Simulation summary

According to rev-vdW-DF2, Si2Cl6* on NiSi2(111) (Si-terminated) with 7.8 Cl per nm² pre-adsorbed (simulation cell of 1.15 nm² in the surface plane) has a Cl-Si bond length within the adsorbate of 2.05 Å and a Si-Si bond length within the adsorbate of 2.37 Å.